First-principles data

Pu₂CeNaSe₄ in P2/m / r²SCAN+rVV10 / shortest Na–Se bond length: 2.96 Å / shortest Pu–Se bond length: 2.96 Å / shortest Ce–Se bond length: 2.98 Å
CsCeC₂O₆ in C2/c / r²SCAN+U / shortest C–O bond length: 1.27 Å / shortest Ce–O bond length: 2.43 Å / shortest Cs–O bond length: 3.03 Å
Mn₃AcRa₄O₁₂ in R3̄m / r²SCAN+U / shortest Mn–O bond length: 1.82 Å / shortest Ac–O bond length: 2.41 Å / shortest Ra–O bond length: 2.84 Å
ordered Hg₀.₇₅Zn₀.₂₅Cl₂ in R3̄m / r²SCAN+rVV10 / shortest Zn–Cl bond length: 2.49 Å / shortest Hg–Cl bond length: 2.65 Å